DFT results

1. an O vacancy near the interface of amorphous SiO2 on amorphous InGaZnO4 (model 2), 4.2 Å into the amorphous InGaZnO4 from interface 1, at a site bonded to 3 Ga: TASK (remark: one site in one model; the glass itself may hold the carrier; includes a wider rearrangement of the stack; not converged with the cell's size; a lower structure may be missing; the same calculation in HSE06 missed its lab check) +2/0 trap level above the valence band edge of amorphous InGaZnO₄ 1.86 eV